Computed values

Formula & Symmetry & observed & Functional & Result \\
\hline
Be$_{3}$Al$_{4}$O$_{9}$ & P1 & - & HSE06 & calculated direct band gap 6.81 eV; mass density 3.59 g/cm3; E$_{compound}$ − E$_{competing}$ phases 76 meV per atom \\
zinc-blende CdS & F-43m & band gap 2.42 eV (sphalerite, 298 K) & HSE06 & calculated direct band gap 2.14 eV; calculated E$_{g}$^SOC 2.12 eV \\